Computed values

* BaMg2Si2O7 (C2/c): DFT-r2SCAN elastic stiffness constant C44 61.2 GPa, elastic stiffness constant C55 48.9 GPa, elastic stiffness constant C66 39.0 GPa, elastic stiffness constant C15 -0.2 GPa, elastic stiffness constant C25 -2.4 GPa, elastic stiffness constant C35 4.0 GPa
* Mg3Ag4Ga (Immm): DFT-r2SCAN ratio of absorption cross-section to particle volume for a small sphere suspended in water at wavelengths of 400 to 700 nm 13 μm²/μm³, ratio of absorption cross-section to particle volume for a small sphere suspended in water at wavelengths of 700 to 1350 nm 2.6 μm²/μm³
* BaScIO6 (P312): DFT-r2SCAN Ba 5p orbital occupancy per atom 5.9, normalized first moment of the occupied Ba 5p projected density of states about the VBM -9.83 eV, Sc 3d orbital occupancy per atom 1.2, normalized first moment of the occupied Sc 3d projected density of states about the VBM -2.17 eV, I 5p orbital occupancy per atom 1.4, normalized first moment of the occupied I 5p projected density of states about the VBM -5.51 eV
* Tl2VBrCl5 (Imm2): r2SCAN+U+rVV10 m*_h,b 0.64 m₀, a-axis hole effective mass 4.6 m₀, hole effective mass along c 10 m₀
* SrMgZn2Ga2 (P-3m1): DFT-r2SCAN ε_1 at 633 nm 2.9, ε_2 at 633 nm 27
* LiY3Rh2 (P-3m1): DFT-r2SCAN free-carrier plasma frequency 3.49 eV, v_F,rms 4.45 ×10⁵ m/s, ρλ 19.0 ×10⁻¹⁶ Ω m², smallest principal plasma frequency 3.45 eV, largest principal plasma frequency 3.51 eV, ρ_0λ along the best axis 18.8 ×10⁻¹⁶ Ω m²
* BaRhPt (Imma): DFT-r2SCAN (remark: metallic, and in good metals electrons carry most of the heat) bulk modulus divided by modulus of rigidity 2.36, speed of longitudinal sound waves 3.89 km s⁻¹, transverse elastic wave velocity v_t 2.03 km s⁻¹, mean sound velocity v_m 2.27 km s⁻¹, Debye temperature T_D 246 K, theoretical minimum κ_L 0.59 W m-1 K-1
* CaIrAlSi2 (I-4m2): DFT-r2SCAN N(E_F) with SOC 0.26 per eV per atom, cohesive energy per atom with spin-orbit coupling (SOC) 4.96 eV/atom
* YMnIr (Imma): DFT-r2SCAN Y 4d orbital occupancy per atom 2.2, mean energy of the filled yttrium 4d states measured from the Fermi level -2.48 eV, Mn 3d orbital occupancy per atom 5.5, mean energy of the filled manganese 3d states measured from the Fermi level -3.17 eV, Ir 5d orbital occupancy per atom 8.1, mean energy of the filled iridium 5d states measured from the Fermi level -2.85 eV
* CaRhIn4 (Pmma): DFT-r2SCAN reflectance at 450 nm 62 %, reflectance at 550 nm 66 %, reflectance at 633 nm 65 %, reflectance at 650 nm 65 %
* paraelectric hexagonal yttrium manganite (P63/mmc): r2SCAN+U paramagnetic Curie temperature θ_p -23 K [experiment: YMnO3 (hexagonal, P63cm): Curie-Weiss temperature = -708 K (single crystal, SQUID magnetometry)]
* Sc4Sb2AsSe (P2/m): DFT-r2SCAN N(E_F) with SOC 0.28 per eV per atom
* FeGe2F6 (C2/c): r2SCAN+U+rVV10 shifted to the HSE06 gap refractive index in the long-wavelength limit 1.90, ion-clamped dielectric constant 3.59, 589 nm refractive index 2.13, long-wavelength Δn 0.428, birefringence value (Δn) at λ = 589 nm 0.870, photon energy at which the direct absorption coefficient reaches 1 μm⁻¹ 2.30 eV
* NaAgUSe3 (Cmcm): r2SCAN+rVV10 calculated band gap 0.66 eV
* Ni2Be4Si (P63mc): DFT-r2SCAN free-carrier plasma frequency 2.46 eV, v_F,rms 4.70 ×10⁵ m/s, ρλ 43.1 ×10⁻¹⁶ Ω m², smallest principal plasma frequency 2.43 eV, largest principal plasma frequency 2.48 eV, ρ_0λ along the best axis 41.2 ×10⁻¹⁶ Ω m²
* Li2CrVSe4 (P2/m): DFT-HSE06 calculated band gap 0.92 eV